| Formula | Case | Theory | Remark | Result |
|---|---|---|---|---|
| V_O–2H complex near the a-SiO<sub>2</sub>/β-Ga<sub>2</sub>O<sub>3</sub>(-201) interface | 1.0 Å into β-Ga<sub>2</sub>O<sub>3</sub> from interface 1 | DFT-r2SCAN | one site in one model; a metastable level in HSE06; the passivant doesn't stay bonded at the defect; includes a wider rearrangement of the stack; its depth differs with its charge; the same calculation in HSE06 missed its lab check | ε(+3/+2) − E<sub>VBM</sub>(β-Ga<sub>2</sub>O<sub>3</sub>) 0.19 eV |
| NH-decorated O vacancy near the interface of amorphous Al<sub>2</sub>O<sub>3</sub> on a β-Ga<sub>2</sub>O<sub>3</sub>(-201) substrate | depth in a-Al<sub>2</sub>O<sub>3</sub> = 1.1 Å, relative to interface 1 | DFT-r2SCAN | one site in one model; one charge is only metastable; the glass itself may hold the carrier; the passivant doesn't stay bonded at the defect; the same calculation in HSE06 missed its lab check | ε(+1/0) − E<sub>VBM</sub>(β-Ga<sub>2</sub>O<sub>3</sub>) 0.63 eV |